CuTe3 [Im-3m] by r2SCAN+rVV10 → formation energy from the elements 0.13 eV/atom
B3 beryllium selenide by hybrid DFT (HSE06) → calculated minimum direct band gap 5.43 eV, crystal density 4.28 g/cm³ [observed: smallest direct gap = 5.5 eV (zincblende, direct gap at zone centre), density = 4.315 g/cm³ (sphalerite)]
SnCu2SrGeTe4 [Cm], (10-1) slab by r2SCAN+rVV10 (remark: may be polar) → surface formation energy 0.39 J/m2
CdZnGeSe4 [I-4] by DFT (r2SCAN) → crystal density 5.06 g/cm³, formation energy with respect to competing phases 8 meV/atom, cohesive energy 2.95 eV/atom
Al2ZnGeAs4 [I-42m] by DFT (r2SCAN) → volume 22.7 A^3/atom
Th2SBr2 [R-3m] by r2SCAN+rVV10 → modulus of rigidity (G) 15 GPa, E 39 GPa
strontium orthostannate [P-62m] by DFT (r2SCAN) → crystal density 5.91 g/cm³, formation energy with respect to competing phases 51 meV/atom, cohesive energy 5.19 eV/atom
HfPtS4 [P2/m] by r2SCAN+rVV10 → modulus of rigidity (G) 24 GPa, E 59 GPa
actinium oxide [C2/m] by hybrid DFT (HSE06) → calculated bandgap energy 4.69 eV
Pt2SnS6 [P-3m1] by r2SCAN+rVV10 → crystal density 6.42 g/cm³, formation energy with respect to competing phases 27 meV/atom, cohesive energy 4.26 eV/atom
AlCo2Cu3O6 [C2/m] by Meep, on r2SCAN+U with the gap of HSE06 → wire-grid polarisation extinction ratio for 248 nm light 45.6 dB, wire-grid transmission for the passed polarisation at 248 nm 41 %
Li2NaAs [Pnma] by DFT (r2SCAN) → volume 19.6 A^3/atom
Nb4Cu2O11 [Cc] by r2SCAN+U → volume 12.3 A^3/atom
K3LiFeH6 [R-3c] by r2SCAN+rVV10 → crystal density 2.15 g/cm³, formation energy with respect to competing phases 22 meV/atom, cohesive energy 2.40 eV/atom
Rb6Sn2O7 [P21], (11-1) surface by DFT (r2SCAN) (remark: may be polar) → surface formation energy 0.46 J/m2
Mn5Co6Ge [Immm] by DFT-PBEsol → phonon-limited resistivity along the most conductive direction at 300 K 28.61 micro-ohm cm
GaCsTe2 [P4_12_12] by r2SCAN+rVV10 → formation energy from the elements -0.90 eV/atom
spinel nickel germanate, temperature: 300 by Boltzmann equation in r2SCAN+U (remark: without scattering by spins) → average κ_lat (r2SCAN+U, 300 K) 35.9 W/m-K, lattice thermal conductivity along the least conductive direction at 300 K (BTE, r2SCAN+U) 35.89 W/m-K, lattice thermal conductivity anisotropy κ_max/κ_min at 300 K (r2SCAN+U, BTE) 1.00
Ti2GeO6 [Pnnm] by DFT (r2SCAN) → volume 10.1 A^3/atom
In3TeS2Cl3 [Cmc21] by r2SCAN+rVV10 → formation energy from the elements -0.96 eV/atom
MoTi2C2N [P2_1/m] by DFT (r2SCAN) → net magnetic moment μ 0.00 μ_B/atom
Pt2CuO3 [Cccm], temperature: 300 by Boltzmann equation in r2SCAN+rVV10 → mean fractional phonon linewidth at T = 300 K from r²SCAN Boltzmann transport calculations 0.49 %, fractional contribution of intermode tunnelling to κph at T = 300 K from the phonon Boltzmann equation in r2SCAN 0.41 %
Al4As2S3 [Pna2_1] by r2SCAN+rVV10 → net magnetic moment μ 0.00 μ_B/atom
Ti2Rb2Cs4O7 [P2_1/c] by hybrid DFT (HSE06) → calculated bandgap energy 4.91 eV